DFT results

Compound & Space group & Method & Result \\
\hline
ScAg2Cl7 & C2/m & r²SCAN+rVV10 & max. atomic moment 0.37 μB; magnetisation μ_0M 0.00 T; FM stabilisation energy against the most favourable competing order -14 meV per magnetic atom \\
Cr3LaAs3 & P2_1/m & r²SCAN+rVV10 & max. atomic moment 2.91 μB; magnetisation μ_0M 0.00 T; modulus of the electron spin polarization P(E_F) 0.00 %; FM stabilisation energy against the most favourable competing order -286 meV per magnetic atom \\